Computed values

[DFT (PBEsol)] Zr₃N₂ (space group R3̄m): enthalpy of formation = -1.58 eV/atom
[DFT (PBEsol)] ZnScPO (space group R3̄m): enthalpy of formation = -1.77 eV/atom
[PET-OMat-S (machine-learned potential)] LuNiCuZn (space group R3m): enthalpy of formation = -0.33 eV/atom
[DFT-LDA] BiPb₂SbSe₅ (space group Cm) (remark: doubtful: it includes the strain energy of another functional's geometry): enthalpy of formation = -0.32 eV/atom
[HSE06+D3(BJ)] W₂SeS₂Te (space group P1): enthalpy of formation = -0.67 eV/atom
[MACE-MPA-0 (machine-learned potential)] La₄Ba₃O₉ (space group R3): enthalpy of formation = -3.20 eV/atom
[MACE-MPA-0 (machine-learned potential)] Sr2Ni2In3Sn3 (space group C2): enthalpy of formation = -0.39 eV/atom
[HSE06 hybrid DFT] AuAgRb₂Te₂ (space group P6̄m2): enthalpy of formation = -0.76 eV/atom